First-principles data

Within DFT (PBE), an ordered Sc0.6In0.4N(110) slab in I4/mmm (thickness t = 9.1 Å) (remark: doubtful: it includes the strain energy of another functional's geometry) is found to have a surface energy σ of 0.83 J/m^2.

an ordered Hf0.5Zr0.5N(110) slab in P4/mmm (thickness t = 9.0 Å) was studied in DFT-LDA (remark: doubtful: it includes the strain energy of another functional's geometry), where its surface energy σ equals 1.97 J/m^2.

Within r2SCAN meta-GGA, a VGe2Sb(11-20) slab in R3m (thickness t = 5.5 Å) is found to have a surface energy σ of 0.57 J/m^2.

Within DFT (PBEsol), an InGa2PAs2(100) slab in I-4m2 (thickness t = 6.1 Å) is found to have a surface energy σ of 0.71 J/m^2.

Within DFT (PBE), a HfTi2CN2(010) slab in Imm2 (thickness t = 8.7 Å) (remark: doubtful: it includes the strain energy of another functional's geometry) is found to have a surface energy σ of 1.33 J/m^2.

Within SevenNet-0 (machine-learned potential), the (11-20) surface of B2PSb in P3m1 (3.5 Å film) is found to have a surface energy σ of 0.67 J/m^2.

an ordered Al0.5Ga0.5N(100) slab in P-4m2 (thickness t = 4.7 Å) was studied in DFT (PBEsol), where its surface energy σ equals 2.26 J/m^2.

Within r2SCAN meta-GGA, a Ta3Ga2(100) slab in P4/mbm (thickness t = 13.7 Å) (remark: doubtful: it includes the strain energy of another functional's geometry) is found to have a surface energy σ of 2.88 J/m^2.

Within DFT (PBEsol), an AlGa2P2Sb(11-20) slab in P3m1 (thickness t = 8.0 Å) is found to have a surface energy σ of 0.64 J/m^2.

Within SevenNet-0 (machine-learned potential), a FeCo(100) slab in Cmmm (thickness t = 8.5 Å) is found to have a surface energy σ of 2.70 J/m^2.

a WNbC2(110) slab in P4/mmm (thickness t = 8.8 Å) was studied in DFT (PBE) (remark: doubtful: it includes the strain energy of another functional's geometry), where its surface energy σ equals 1.17 J/m^2.

an AlZnPd(110) slab in F-43m (thickness t = 6.2 Å) was studied in DFT (PBE) (remark: doubtful: it includes the strain energy of another functional's geometry), where its surface energy σ equals 1.00 J/m^2.